Simulation summary

DFT (r2SCAN) predicts that orthorhombic La$_{3}$Al$_{4}$Si$_{4}$ (Immm) has a ħω_p (intraband, unscreened) of 3.50 eV, a minimum unscreened plasma energy over polarizations of 3.41 eV, a lowest volume plasmon energy E$_{p}$ of 14.16 eV, a −Re(ε)/Im(ε) at a wavelength of 633 nm of 0.36, a solar absorptance α$_{s}$ (opaque) of 38 % and a visible light transmission (VLT) through a 10 nm film of 29 %.

DFT (r2SCAN) gives CoIr3 (C2/m) an enthalpy of formation of 0.0 eV/atom.

r2SCAN+rVV10 gives monoclinic ordered Ba$_{0.5}$Sr$_{0.5}$SbAs (Pm) an ε′(633 nm) of -3.3 and an imaginary part of the dielectric function at 633 nm of 16.

r2SCAN+rVV10 gives Ga2SbTe4Cl7 (P21/c) an E$_{hull}$ of 0.0 meV per atom, a crystal binding energy relative to isolated atoms of 2.92 eV/atom, a density of 3.92 g/cm3 and an E$_{form}$ (SOC) of -0.914 eV/atom.